Calculations on the reaction ZnEt2 → ZnEt* + Et* (ZnEt2 = diethylzinc) on amorphous HfO2 with 6.7 OH per nm² (1.19 nm² cell, gas at 10 Pa) with transition-state theory on optB88-vdW//r2SCAN+rVV10 (remark: r2SCAN+rVV10 missed its lab check on sticking probabilities; one patch of a glass that a learned potential made; with estimated vibrations) yield a log10 of the rate constant of the reaction from the adsorbed state in s⁻¹ (250 °C) of 5.4. Calculations on the reaction Ru(tmm)(CO)3 → C7H5O3Ru* + H* (by C-H scission; Ru(tmm)(CO)3 = tricarbonyl(trimethylenemethane)ruthenium) at a full inhibitor layer of phenol (bound by phenol → C6H5O* + ½ H2; 2.5 per nm²) on pristine Ru(0001) (A = 1.57 nm², P = 10 Pa) with transition-state theory on rev-vdW-DF2//r2SCAN+rVV10 (remark: not checked against measurements; with estimated vibrations) yield a log10 of the rate constant of the reaction from the adsorbed state in s⁻¹ (250 °C) of -7.9.